First-principles data

We ran HISS on near-interface trivalent silicon (two Si back bonds, one O back bond), Al2O3 on Si(001) (0.6 Å into the Si from interface 1, the upper (001) face of Si against Al2O3, total charge -1, reaction: Si-H → H in one of that atom's back bonds) (remark: one path at one site in one model; a carrier stays in the bands, so the reacting atoms have another charge; the same calculation in HSE06 missed its lab check) and found that its forward barrier height is 2.27 eV, its reverse reaction barrier is 0.14 eV and its total-energy change from initial to final state is 2.13 eV.
We ran RPBE on an O vacancy close to the interface of a HfO2/SiO2 gate stack on Si0.75Ge0.25(001) biaxially strained to match Si (2.6 Å into the amorphous SiO2 from interface 1, the upper (001) face of Si0.75Ge0.25 against SiO2, total charge 0, reaction: among the atoms of Si-Si + HF, a step that breaks F-H and forms Hf-O, O-Hf, Si-H and Si-F) (remark: one path at one site in one model; a more direct path may be much lower; the reactants have a lower arrangement; not checked against measurements) and found that its forward barrier height is 0.65 eV.
We ran r2SCAN on a Ge•(Si₂Ge) dangling bond near the relaxed Si0.75Ge0.25(001)/SiO2 boundary (0.9 Å into the Si0.75Ge0.25 from interface 1, total charge 0, reaction: Ge• + HF → Ge-F + H) (remark: one path at one site in one model; the released atom ends up bonded, not free; not checked against measurements) and found that its forward barrier height is 1.26 eV.
When a near-interface Ge dangling bond with three Ge back-bonds at GeO2/Ge(001) (0.9 Å into the Ge from interface 1, total charge 0, reaction: Ge-Cl + H2O → Ge-OH + HCl) is calculated with HSE06 (remark: one path at one site in one model; not checked against measurements), the forward barrier height is 0.93 eV.
We ran HSE06 on an N dangling bond (backed by two Si) near the interface of nitrided SiO2 on Si(001) (1.9 Å into the amorphous SiO2 from interface 2, total charge +1, reaction: N-H → bare N + H on a nearby anion) (remark: one path at one site in one model; a carrier stays in the bands, so the reacting atoms have another charge; not checked against measurements) and found that its forward barrier height is 3.17 eV, its reverse reaction barrier is 0.65 eV and its total-energy change from initial to final state is 2.52 eV.
When a near-interface Si dangling bond with two Si and one Ge back-bonds at SiO2 on Si-strained Si0.5Ge0.5(001) (0.8 Å into the Si0.5Ge0.5 from interface 2, total charge 0, reaction: Si-H + NH3 → Si-NH2 + H2) is calculated with HISS (remark: one path at one site in one model; may include a change elsewhere in the stack; not checked against measurements), the forward barrier height is 1.03 eV, the reverse reaction barrier is 1.05 eV and the total-energy change from initial to final state is -0.02 eV.
When a vacant O site near the boundary between a nitrided SiO2 film and the polar faces of the 4H polytype of SiC (0.6 Å into the amorphous SiO2 from interface 2, the C face, (000-1), of 4H-SiC against nitrided SiO2, total charge 0, reaction: Si-C + H2O → Si-OH + H-C) is calculated with HISS (remark: one path at one site in one model; an end point may not be fully relaxed; may include a change elsewhere in the stack; the path dips below its start; not checked against measurements), the forward barrier height is 0.59 eV and the total-energy change from initial to final state is -1.62 eV.
We ran HISS on a Ge•(Si₂Ge) dangling bond near the relaxed Si0.25Ge0.75(001)/SiO2 boundary (1.4 Å into the Si0.25Ge0.75 from interface 1, total charge 0, reaction: Ge• + NH3 → Ge-NH2 + H) (remark: one path at one site in one model; the bonds that change differ from those named; the released atom ends up bonded, not free; an end point may not be fully relaxed; the path dips below its start; not checked against measurements) and found that its forward barrier height is 1.69 eV.